Calculated properties

Within HSE06 on r²SCAN geometries, an O atom (bonded to 1 In and 2 Zn at 1.91 to 2.04 Å) in amorphous In-Ga-Zn oxide (In:Ga:Zn = 5:1:6) (defect-free, quenched sample 3) (remark: such values missed their lab check; a learned potential made the glass) is found to have a ¹⁷O quadrupole coupling C_Q (eQV_zz/h) of 4.54 MHz.
Within RPBE + transition-state theory with r²SCAN vibrations, the Al adatom on Al/Y-terminated D019 Al3Y(10-10) (ideal cut, lowest-energy termination) (remark: the same calculation in r2SCAN missed its lab check on pure metals' adatoms) is found to have a log10 of the defect diffusion coefficient along [001] in cm²/s at 300 °C of -12.5, a decimal logarithm of the thickness-weighted surface mass diffusivity δD in cm³/s at 100 °C, [001] direction, in the stoichiometric crystal of -28.6, a decimal logarithm of the thickness-weighted surface mass diffusivity δD in cm³/s at 300 °C, [001] direction, in the stoichiometric crystal of -22.1 and a decimal logarithm of the thickness-weighted surface mass diffusivity δD in cm³/s at 400 °C, [001] direction, in the stoichiometric crystal of -20.2.
Within r2SCAN, Rh on Hf's site in HfZrO4 in Pc (an ordered alloy, in its lowest form at each charge) (remark: the supercell may bias an open shell's anisotropy; not checked against measurements) is found to have a minimum principal component of the elastic dipole tensor, charge state +1, Fermi level at the valence band maximum (positive for expansion) of -6.5 eV, an intermediate principal double-force moment of the defect (elastic dipole, positive = expansive), charge +1, Fermi level at the top of the valence band of 0.5 eV and a highest elastic dipole principal value for the defect with charge +1, Fermi level at the top of the valence band (expansion positive) of 7.4 eV.
Within HISS + one-dimensional multiphonon theory with HSE06 coupling, Os on the Ga site (OsGa) in indium gallium zinc oxide in P2/m (with its cations ordered, net spin 2 μB at charge +1 and 3 μB at charge 0) (remark: a lower electronic state was found; such values missed their lab check badly, and real capture can be far faster) is found to have a σ_p(T = 300 K) for direct multiphonon capture of a hole at a defect of charge 0 of 1.6e-24 cm².